Computed values

Sr$_{4}$PbS$_{5}$(100) slab (I4/mmm), 4.2 Å film
functional: HISS
ionization energy: 5.33 eV

HgZn4S2Te3 (R3m), neutral Te-on-Hg antisite, 40-atom cell, from the pure elements
functional: DFT (PBEsol)
E$_{f}$: 1.89 eV

KBiSSe (R3m), neutral Se vacancy, 28-atom cell, from the pure elements
functional: MACE-MPA-0 (machine-learned potential)
remark: doubtful
E$_{f}$: 2.17 eV

Ag$_{2}$SnSb (P2$_{1}$/m)
functional: DFT (PBEsol)
electronic DOS in a window of about ±0.4 eV centered on the Fermi energy: 0.365 states/eV per atom

CoNi$_{3}$ (R$\bar{3}$m)
functional: DFT (PBEsol)
longitudinal acoustic velocity (polycrystalline average): 6.425 km/s
transverse acoustic velocity v$_{T}$ in polycrystalline form: 3.496 km/s
elastic-constant Debye temperature T$_{D}$: 532.0 K

UNiSn (F-43m)
functional: r2SCAN meta-GGA
electronic DOS in a window of about ±0.4 eV centered on the Fermi energy: 1.481 states/eV per atom
spin polarisation near the Fermi level: 90.32 %
max. atomic spin moment m$_{s}$: 1.929 Bohr magnetons

ZrPd$_{2}$Cu(100) slab (Pmmn), 9.1 Å film
functional: DFT (PBEsol)
work function: 4.45 eV

Ti$_{2}$TaMo$_{3}$ (P4mm)
functional: PET-OMAD-S (machine-learned potential)
volume per atom: 15.8 Å³/atom

Tl$_{2}$Sn$_{2}$S$_{3}$ (C2/c), Ga$_\text{Sn}$, 1 in 8
functional: r2SCAN meta-GGA
lattice constant a: 14.57 Å
length of lattice vector b: 8.106 Å
lattice parameter c: 7.107 Å
per-atom volume change ΔV/V$_{0}$: -0.028 %

Cd4Zn6Se3STe6 (Cm)
functional: PET-MAD-S 1.6+D3(BJ) (machine-learned potential)
volume per atom: 27.8 Å³/atom

ScRuIn(110) slab (I4mm), 4.7 Å film
functional: r²SCAN+D3(BJ)
calculated band gap: 0.00 eV

Cs$_{4}$Au$_{2}$AsSb (Amm2)
functional: r²SCAN0
calculated maximum gap around the Fermi energy: 2.387 eV
calculated HOMO-LUMO gap: 2.387 eV

RbLiCdS$_{2}$ (C2/m)
functional: DFT (PBEsol)
calculated minimum direct band gap: 1.902 eV

CoNiCu$_{2}$ (P2/m), Zn$_\text{Cu}$ (next to 2 Co, 6 Cu and 4 Ni), 25% Zn
functional: r2SCAN meta-GGA
electronic DOS in a window of about ±0.4 eV centered on the Fermi energy: 0.588 states/eV per atom
spin polarisation near the Fermi level: -50.44 %
total spin moment per cell: 4.619 Bohr magnetons
max. atomic spin moment m$_{s}$: 2.018 Bohr magnetons

ZrTi$_{2}$NiSi$_{4}$ (Pm), W$_\text{Zr}$, 1 in 4
functional: HISS
remark: doubtful: the average over energy may be far from the value at the Fermi level itself, and can even change the other way
electronic DOS in a window of about ±0.4 eV centered on the Fermi energy: 0.362 states/eV per atom

tetragonal Sn6SiO8 (#119), Re substitutional on Sn, on 1 of 12 sublattice sites
functional: TASK
remark: doubtful
calculated maximum gap around the Fermi energy: 0.606 eV

Hf$_{2}$Pt$_{3}$S$_{7}$Se$_{3}$ (Cm), isolated sheet, 1 layer
functional: HSE06+D3(BJ)
calculated minimum direct band gap: 1.570 eV
harmonic mean of the directional hole effective masses: 0.261 mₑ

Cd$_{2}$Hg$_{3}$Zn$_{2}$Te$_{7}$ (P1)
functional: DFT (PBEsol)
calculated HOMO-LUMO gap: 0.074 eV

SrZnBiSb(100) slab (I4/mmm), 6.7 Å film
functional: DFT (PBEsol)
remark: doubtful: the cell's symmetry or starting geometry may have kept it from a lower structure
specific surface energy: 0.67 J m⁻²

zinc(II) sulfide (ZnS) (P3m1), Hf$_\text{Zn}$ (site 2 of 8), 1 in 24
functional: MS0
remark: doubtful: the moment doesn't fit the electron count, so bands are partly filled on this k-mesh
total spin moment per cell: 1.875 Bohr magnetons
max. atomic spin moment m$_{s}$: 0.989 Bohr magnetons

Cd$_{2}$Si$_{2}$SbAs$_{3}$ (C2)
functional: HSE12
remark: doubtful: it includes the strain energy of another functional's geometry
excess enthalpy over a mechanical mixture of I$\bar{4}$2d CdSiAs$_{2}$ and I$\bar{4}$2d CdSiSb$_{2}$: 16.37 meV atom⁻¹

Hf$_{3}$VS$_{2}$Se$_{6}$ (Cm), isolated sheet, 2 layers
functional: DFT-LDA
work function: 5.82 eV

NbMo5PtAg (Pmm2), In substituting for Ag, 1 in 4
functional: PET-MAD-S 1.6 (machine-learned potential)
energy of substitution: -1.32 eV

MgZn$_{6}$S$_{7}$ (R3m), As$_\text{S}$ (site 7 of 7), 1 in 21
functional: HSE06 hybrid DFT
remark: doubtful
calculated HOMO-LUMO gap: 0.965 eV